DFT results

At the r²SCANh level, KBa31Ti7PN32 [P1] shows an average volume per atom of 21.0 Å^3/atom. At the r²SCAN level, Fe2Pd7 [C2/m] shows a largest local moment of 3.53 μ_B, a Js of 0.81 T, a magnitude of the spin polarisation of the Fermi-level density of states of 57 % and an energetic preference for ferromagnetism over the lowest-lying alternative ordering of 38 meV per magnetic atom.